Calculated properties

According to r2SCAN, the orthorhombic HfNb2Ge(001) surface in Cmcm (6.1 Å thick film) has an average nearest-neighbour interatomic distance of 2.731 Å, a film thickness (nucleus to nucleus) of 4.140 Å and a shortest nearest-neighbor distance of 2.665 Å. According to r2SCAN+D3(BJ), a sheet of NbWMoSe6 in Cm (1 layer) has an average nearest-neighbour interatomic distance of 2.537 Å, an out-of-plane distance between the outermost atoms of 3.343 Å, a unit cell dimension a of 3.371 Å and a length of lattice vector b of 17.51 Å. At the HSE06 level, a (001)-oriented surface of tolovkite (IrSbS) (12.1 Å thick film) shows an average nearest-neighbour interatomic distance of 2.408 Å, a film thickness (nucleus to nucleus) of 10.63 Å and a shortest nearest-neighbor distance of 2.243 Å. At the r2SCAN level, the (100) surface of HfTi2N2 in Immm (7.7 Å film) shows an average nearest-neighbour interatomic distance of 2.055 Å, a film thickness (nucleus to nucleus) of 6.126 Å and a shortest nearest-neighbor distance of 2.000 Å. At the r2SCAN level, the tetragonal NaLi2CrO4(100) surface in I-42m (7.5 Å thick film) shows an average nearest-neighbour interatomic distance of 1.828 Å, a film thickness (nucleus to nucleus) of 6.890 Å and a shortest nearest-neighbor distance of 1.652 Å. According to r2SCAN, the monoclinic La3Ni4Ga2(010) surface in C2/m (4.2 Å thick film) has an average nearest-neighbour interatomic distance of 2.499 Å, a film thickness (nucleus to nucleus) of 2.992 Å and a shortest nearest-neighbor distance of 2.383 Å. According to r2SCAN, the tetragonal ordered NiGa0.8Al0.2(110) surface in P4/mmm (4.1 Å thick film) has an average nearest-neighbour interatomic distance of 2.474 Å, a film thickness (nucleus to nucleus) of 2.337 Å and a shortest nearest-neighbor distance of 2.435 Å. At the HSE06 level, the tetragonal ZnAs2(001) surface in P43212 (19.3 Å thick film) shows an average nearest-neighbour interatomic distance of 2.421 Å, a film thickness (nucleus to nucleus) of 17.71 Å and a shortest nearest-neighbor distance of 2.399 Å. According to r2SCAN, the (11-20) surface of SrAs in P-6m2 (7.2 Å film) has an average nearest-neighbour interatomic distance of 2.808 Å, a film thickness (nucleus to nucleus) of 4.750 Å and a shortest nearest-neighbor distance of 2.499 Å. According to r2SCAN, the (100) surface of Cs2IrFCl5 in I4mm (3.6 Å film) has an average nearest-neighbour interatomic distance of 2.488 Å, a film thickness (nucleus to nucleus) of 3.328 Å and a shortest nearest-neighbor distance of 1.945 Å. According to PBEsol, the orthorhombic Sn3O4(100) surface in Pbam (7.3 Å thick film) has an average nearest-neighbour interatomic distance of 2.107 Å, a film thickness (nucleus to nucleus) of 5.393 Å and a shortest nearest-neighbor distance of 2.042 Å. At the r2SCAN level, the (311) surface of L12 AuCu3 in Pm-3m (6.7 Å film) shows an average nearest-neighbour interatomic distance of 2.518 Å, a film thickness (nucleus to nucleus) of 5.453 Å and a shortest nearest-neighbor distance of 2.457 Å. According to HSE06, the monoclinic Ba4SbBr5(110) surface in C2/m (9.5 Å thick film) has an average nearest-neighbour interatomic distance of 3.239 Å, a film thickness (nucleus to nucleus) of 8.374 Å and a shortest nearest-neighbor distance of 3.191 Å. At the r2SCAN level, the tetragonal Ca3CuN2O(110) surface in P4/mmm (4.9 Å thick film) shows an average nearest-neighbour interatomic distance of 2.080 Å, a film thickness (nucleus to nucleus) of 2.543 Å and a shortest nearest-neighbor distance of 1.799 Å. According to r2SCAN, the rhombohedral Au2Ag3(10-11) surface in R-3m (9.9 Å thick film) has an average nearest-neighbour interatomic distance of 2.831 Å, a film thickness (nucleus to nucleus) of 9.174 Å and a shortest nearest-neighbor distance of 2.812 Å. According to r2SCAN, the hexagonal Ti3In3Al2(10-10) surface in P-62m (6.4 Å thick film) has an average nearest-neighbour interatomic distance of 2.780 Å, a film thickness (nucleus to nucleus) of 4.762 Å and a shortest nearest-neighbor distance of 2.673 Å.